First-principles data

* ZrRb2Cl4Br2 (space group I4/m, #87): r2SCAN+rVV10 (remark: doubtful: it includes the strain energy of another functional's geometry) E_form -2.23 eV/atom
* NaLi2CrO4 (space group I-42m): WC DOS within ~0.2 eV of E_F 0.510 states/eV per atom, spin polarization near the Fermi level 100 %, highest spin moment of any atom 0.900 μB
* Al5NiFe4(110) surface (space group P4/mmm, #123), 8.1 Å film: BEEF-vdW vacuum work function 4.78 eV
* CoMnBaP2 (space group I-4m2, #119): MACE-MPA-0 (machine-learned potential) bulk modulus B_0 83 GPa
* InSiTe3 (space group P-31m), Ta substituting for In, 1 in 6: hybrid DFT (HSE06) calculated maximum bandgap in the neighbourhood of the Fermi energy 0.532 eV, calculated energy gap between occupied and unoccupied states 0.000 eV
* VZnSc2O6 (space group P1, #1), neutral vacancy on the scandium sublattice (site 2 of 2), 30-atom cell, from the pure elements: DFT (r2SCAN) ΔE_f 7.53 eV
* AlAg5(10-10) surface (space group P-62m, #189), 4.3 Å film: DFT (r2SCAN) mean nearest-neighbour distance 2.776 angstrom, film thickness (nucleus to nucleus) 2.776 angstrom, min. internuclear distance 2.757 angstrom
* ordered InTe0.4Se0.2S0.4 (space group R-3m, #166): r2SCAN+SOC (remark: doubtful: it includes the strain energy of another functional's geometry) E_form -0.46 eV/atom